VLi2Cl4 [Imma]
functional: r2SCAN+rVV10
volume: 19.5 Å³ per atom

V4Mo2Ge3C3 [P-6m2]
functional: DFT (r2SCAN)
volume: 12.1 Å³ per atom